Computed values

La6RhGe2S14 in P1
functional: r²SCAN
number of 5d electrons per lanthanum atom in filled states: 1.7
number of 4f electrons per lanthanum atom in filled states: 0.2
occupied La 4f band center relative to the valence band maximum: -2.40 eV
number of 4d electrons per rhodium atom in filled states: 7.9
occupied Rh 4d band center relative to the valence band maximum: -2.36 eV
number of 4s electrons per germanium atom in filled states: 1.1

Ba10MnRu4O20 in I4/mmm
functional: r2SCAN+U
number of 5p electrons per barium atom in filled states: 5.9
barycentre of the filled part of the Ba 5p band referenced to the Fermi energy: -12.08 eV
number of 3d electrons per manganese atom in filled states: 4.9
barycentre of the filled part of the Mn 3d band referenced to the Fermi energy: -4.17 eV
number of 4d electrons per ruthenium atom in filled states: 5.9
barycentre of the filled part of the Ru 4d band referenced to the Fermi energy: -3.97 eV